Calculated properties

DD-r2SCANH predicts that tetragonal K1 Li2 Na1 Se2 in P4mm, No. 99 has a theoretical energy gap of 4.1 eV.